Computed values

Ba3SrS4 [#123], (001) surface, BaS termination above BaS and SrS, from the bulk band edges
functional: hybrid DFT (HSE06)
E_vac − E_CBM: 1.8 eV